Simulation summary

compound, symmetry, system, method, remark, result
Sn2ZrF8, C2/m, "Bi substituting for Sn, 1 in 6", DD-RSH-CAM, -, computed energy of the lowest unoccupied state relative to the highest occupied state 4.035 eV; total magnetization of the cell 1 μ_B
CaPdF4, I4/mcm, "Sr substituting for Ca, 1 in 4", r2SCAN0, -, computed energy of the lowest unoccupied state relative to the highest occupied state 4.596 eV
NbTaAs2, Imm2, "-2.4% biaxial strain in the (001) plane, {001} in the parent tetragonal cell", optB86b-vdW, -, computed energy of the lowest unoccupied state relative to the highest occupied state 0.000 eV
Sc7NiCl12, R-3, -, HSE, -, computed energy of the lowest unoccupied state relative to the highest occupied state 1.095 eV; largest atomic spin magnetic moment 0.659 μ_B
PdCuGaO4, Imma, "Sn substituting for Pd, 1 in 4", mBEEF, -, computed energy of the lowest unoccupied state relative to the highest occupied state 0.165 eV
SnSi3Ge4, Pm, "V_Si^0 center (site 1 of 6), periodic cell with 32 atoms", HSE, -, computed energy of the lowest unoccupied state relative to the highest occupied state 0.000 eV
Zn2Hg3Se5, Cm, "V_Hg^0 center (site 2 of 3), periodic cell with 30 atoms", GGA-PBEsol, -, computed energy of the lowest unoccupied state relative to the highest occupied state 0.000 eV; computed largest gap near EF 0.254 eV
SrWO4 (strontium tungstate), C2/c, "Pt_W center, substituted fraction x = 1/4", HSE, -, computed energy of the lowest unoccupied state relative to the highest occupied state 1.657 eV; total magnetization of the cell 2 μ_B; largest atomic spin magnetic moment 0.591 μ_B
CdCu2GeTe4, I-42m, -, HSE, -, computed energy of the lowest unoccupied state relative to the highest occupied state 0.634 eV
AlGa3N2P2, P1, -, r2SCAN+D4, -, computed energy of the lowest unoccupied state relative to the highest occupied state 0.000 eV
SnSb4Se7, P-3m1, "Bi_Sn center, substituted fraction x = 1/4", DFT-LDA, -, computed energy of the lowest unoccupied state relative to the highest occupied state 0.000 eV
rhombohedral antimony telluride, -, "Si_Te center (3-fold site), Si doping level: 4.76%", r2SCAN+rVV10, -, computed energy of the lowest unoccupied state relative to the highest occupied state 0.000 eV
Co5Ba5O14, P-3m1, -, HSE, -, computed energy of the lowest unoccupied state relative to the highest occupied state 2.108 eV; largest atomic spin magnetic moment 3.098 μ_B
fergusonite LaNbO4, C2/c, "Ru substituting for Nb, 1 in 4", HSE, -, computed energy of the lowest unoccupied state relative to the highest occupied state 1.854 eV; total magnetization of the cell 1 μ_B; largest atomic spin magnetic moment 0.555 μ_B
α-cadmium diphosphide, -, "Ti_Cd center, substituted fraction x = 1/8", GGA-PBEsol, -, computed energy of the lowest unoccupied state relative to the highest occupied state 0.132 eV
FeCaOSe, P21, "V_Se^0 center, periodic cell with 32 atoms", GGA-PBEsol, -, computed energy of the lowest unoccupied state relative to the highest occupied state 0.129 eV
Li4NpO5, I4/m, "neutral H interstitial, 30-atom cell", HSE, -, computed energy of the lowest unoccupied state relative to the highest occupied state 2.192 eV; total magnetization of the cell 4 μ_B; largest atomic spin magnetic moment 2.140 μ_B
Ga3In5Te4Se4, P3m1, "P_Se center (site 2 of 4), substituted fraction x = 1/12", r2SCAN+D3(BJ)-ATM, "doubtful: the moment doesn't fit the electron count, so bands are partly filled on this k-mesh", computed energy of the lowest unoccupied state relative to the highest occupied state 0.000 eV
2H-CuYO2, -, "Co_Cu center, substituted fraction x = 1/8", GGA-PBEsol, -, computed energy of the lowest unoccupied state relative to the highest occupied state 0.408 eV
SnCd3Te4, I-42m, "Sb_Sn center, substituted fraction x = 1/4", HSE, -, computed energy of the lowest unoccupied state relative to the highest occupied state 0.000 eV
CdCu2GeS2Se2, C2, -, GGA-PBEsol, -, computed energy of the lowest unoccupied state relative to the highest occupied state 0.065 eV
cubic copper nitride, -, "Mo_Cu center, substituted fraction x = 1/24", PBEsol+SOC, "doubtful: the moment doesn't fit the electron count, so bands are partly filled on this k-mesh", computed energy of the lowest unoccupied state relative to the highest occupied state 0.000 eV
Zn4Cd3Te7, R3m, "Ag_Cd center (site 2 of 3), substituted fraction x = 1/9", GGA-PBEsol, -, computed energy of the lowest unoccupied state relative to the highest occupied state 0.000 eV
Hg4CdS2Se3, Imm2, "Hg_i^0 center, periodic cell with 30 atoms", r2SCAN+rVV10, -, computed energy of the lowest unoccupied state relative to the highest occupied state 0.000 eV
wurtz-stannite SnCdAg2S4, -, "Nb_Sn center, substituted fraction x = 1/4", revM06, -, computed energy of the lowest unoccupied state relative to the highest occupied state 2.126 eV; total magnetization of the cell 0.999 μ_B; largest atomic spin magnetic moment 0.767 μ_B
AlGa7P4As4, R3m, "Cd_Ga center (site 2 of 7), Cd doping level: 14.3%", GGA-PBEsol, -, computed energy of the lowest unoccupied state relative to the highest occupied state 0.000 eV
GaInCu2Se4, I-42m, "Zn_Ga center, substituted fraction x = 1/4", GAM, -, computed energy of the lowest unoccupied state relative to the highest occupied state 0.000 eV
ZrSn4S7Se3, P3m1, "P substituting for Se (site 1 of 3), 1 in 9", HSE06+D3(BJ), -, computed energy of the lowest unoccupied state relative to the highest occupied state 0.000 eV
Al3GaIn4Sb8, R3m, -, rev-vdW-DF2, -, computed energy of the lowest unoccupied state relative to the highest occupied state 0.000 eV
Ge2Si, P31m, -, GGA-PBEsol, -, computed energy of the lowest unoccupied state relative to the highest occupied state 0.124 eV
Ga8PAs6Sb, Pm, "P_Ga^0 center (site 7 of 8), periodic cell with 32 atoms", GGA-PBEsol, -, computed energy of the lowest unoccupied state relative to the highest occupied state 0.000 eV
W2Se3Te, P-6m2, "As substituting for Se (site 3 of 3), 1 in 18", MS0, -, computed energy of the lowest unoccupied state relative to the highest occupied state 0.000 eV